First-principles data

Task: estimate the r2SCAN result for the crystalline HfZrC<sub>2</sub>/a-HfSiO<sub>4</sub> interface, with 4.5 O/nm² at the interface (remark: a learned potential made the glass; this method failed its lab check).
Answer: effective gate work function φ<sub>m</sub>,eff 3.705 eV

Task: estimate the r²SCAN+rVV10 result for AgMg(110) on layered boron nitride-type BN(0001).
Answer: interface distance d<sub>int</sub> 3.81 Å